Computed values

H_i defect in amorphous In-Ga-Zn oxide, cation ratio In:Ga:Zn = 1:1:2 (charge state q = +1, hydroxyl with r(O–Zn) = 1.98, 2.05 Å, r(O–In) = 2.33 Å and r(H···O) = 1.61 Å to the next O) was studied in DFT-r2SCAN (remark: a learned potential made the glass; this method's wavenumbers just missed their lab check), where its harmonic O-H stretch wavenumber equals 2964 cm-1, its O-H bond length equals 1.002 Å and its Bader charge of H equals 0.61 e.
Within PBE0-D3(BJ)//ωB97X-D3(BJ), the gas-phase dissociative ionization e⁻ + SiMe2Cl2 → SiMeCl2⁺ + CH3 + 2 e⁻ (remark: not checked against measurements) is found to have a thermochemical threshold energy at 0 K of 11.16 eV.